Simulation summary

bare α-Al2O3(0001), surface Al atom (bonded to 3 O, and to Cl of the adsorbate; 0.6 Å above the adsorbate-free surface's top heavy atom; one of 2 alike) beside reacted SiH2Cl2 (split into SiH2 (on O) and 2 × Cl (on Al)), coverage 0.73 per nm² by r²SCAN on r²SCAN+rVV10 geometries (remark: other products may be lower) => Bader atomic charge q(Al) in the electronic ground state 2.47 e, Bader charge on Al in the core-hole state, including the charge of the hole 2.85 e, spread of the Al 2p3/2 initial-state shifts across like atoms (highest minus lowest) 0.07 eV
wurtzite AlN (P63mc), B on Al's site next to interstitial N, charge +3 by r2SCAN meta-GGA => average partial charge from Bader analysis of 7 aluminum atoms 3.2 Å away from the defect center 2.39 e, Al Bader charge (one atom, 3.3 Å from the defect center) 2.40 e, Al Bader charge (one atom, 3.4 Å from the defect center) 2.40 e, N Bader charge (one atom, 3.7 Å from the defect center) -2.39 e, N Bader charge (one atom, 3.8 Å from the defect center) -2.38 e